According to DFT (r2SCAN), Mn$_{8}$N [Fm-3m, no. 225] has a formation energy of 0.05 eV/atom.

At the DFT (PBEsol) level, GaAgRbF$_{6}$ [C2, no. 5] shows a formation energy of -2.17 eV/atom.

At the DFT-LDA level, ZrHfS$_{2}$Te$_{2}$ [Cm, no. 8] (remark: doubtful: it includes the strain energy of another functional's geometry) shows a formation energy of -1.25 eV/atom.

According to MACE-MPA-0 (machine-learned potential), GaInYLa [P4mm, no. 99] has a formation energy of -0.56 eV/atom.

At the SCAN level, NbLi$_{3}$O$_{4}$ [C2/m, no. 12] (remark: doubtful: it includes the strain energy of another functional's geometry) shows a formation energy of -2.55 eV/atom.

At the DFT (r2SCAN) level, ZrInNaF$_{6}$ [P312, no. 149] shows a formation energy of -3.30 eV/atom.

At the DFT (PBEsol) level, CuAl$_{2}$Ta [P4/mmm, no. 123] shows a formation energy of -0.26 eV/atom.

According to DFT (r2SCAN), Au$_{5}$Cr [P4/mmm, no. 123] (remark: not the ground state) has a formation energy of 0.00 eV/atom.

According to TM, GaBaPO [P3m1, no. 156] has a formation energy of -1.57 eV/atom.

According to r²SCAN+SOC, Zn$_{2}$Mg$_{2}$CdSe$_{5}$ [R3m, no. 160] (remark: doubtful: it includes the strain energy of another functional's geometry) has a formation energy of -1.06 eV/atom.

According to DFT (r2SCAN), Mg$_{2}$BaPAs [P3m1, no. 156] has a formation energy of -1.14 eV/atom.

According to hybrid DFT (HSE06), Sr2Cu2HfSe5 [C2/m] has a formation energy of -1.44 eV/atom.

At the SevenNet-0 (machine-learned potential) level, CaPtGe [Imm2] shows a formation energy of -0.94 eV/atom.

At the r²SCAN+D4 level, AlCsSeS [Ama2, no. 40] (remark: doubtful: it includes the strain energy of another functional's geometry) shows a formation energy of -1.46 eV/atom.

At the DFT-LDA level, Zr3S4Se2 [Cm] shows a formation energy of -1.64 eV/atom.

According to hybrid DFT (HSE06), YSeCl [F-43m] has a formation energy of -2.16 eV/atom.